First-principles data

Crystal, Space group, Functional, Mean interlayer d-spacing [Å]
PdNb2S4Se2, C2/m, r2SCAN+D3(BJ), 5.941
monoclinic SiSSe, P2_1/c, HSE06+D3, 6.482
monoclinic HfZrS2Te2, C2/m, r2SCAN+D3(BJ), 6.625
Sn3PtS8, P2/m, HSE06+D3, 5.931